Simulation summary

- Si at the (11-21)[1-100] symmetric tilt grain boundary in hcp Ru, substituting for Ru, 2.39 solute atoms per nm²: r²SCAN (remark: the solute changed the boundary's structure) minimum Si–Ru separation 2.41 Å, QTAIM (Bader) atomic charge of the Si solute 0.53 e, normal expansion relative to the clean grain boundary -0.03 Å